{"compound": "wurtzite AlN", "system": "C dopant on a N site adjacent to a Zr dopant on an Al site, charge -1, spin 1/2, about Cs symmetry, nucleus: Al with 1 C at 1.91 Å and 3 N at 1.91 to 1.93 Å, 3.29 Å from the atom with the most spin", "method": "hybrid DFT (HSE06)", "²⁷Al quadrupolar coupling constant [MHz]": -9.34, "EFG asymmetry parameter η": 0.18, "net spin within the atom's Voronoi cell [electrons]": 0.010, "s-orbital spin population in the atom's PAW sphere [electrons]": 0.003, "PAW-sphere p spin population of the atom [electrons]": 0.004, "d-orbital spin population in the atom's PAW sphere [electrons]": 0.001}
{"compound": "alpha-Al₂O₃", "space_group": "No. 167", "system": "Co dopant on an Al site, charge -2, spin 1, about C3 symmetry, nucleus: Al with 6 O at 1.80 to 2.08 Å, 2.72 Å from the atom with the most spin, mean of 3 alike", "method": "r2SCAN on HSE06 geometries", "²⁷Al quadrupolar coupling constant [MHz]": -2.91, "net spin within the atom's Voronoi cell [electrons]": -0.002}